Simulation summary

Q: What does DD-PBE0 on HSE06 geometries give for the N-Fe pair (Nᵢ–Fe_Ga) in GaN (charge -1, spin 3/2, about Cs symmetry, nucleus: Ga with 4 N at 1.89 to 1.96 Å, 3.19 Å from the atom with the most spin, mean of 2 alike)?
A: The nuclear quadrupole coupling constant (NQCC) of gallium-69 is -14.4 MHz and the Voronoi spin population of the atom is 0.006 electrons.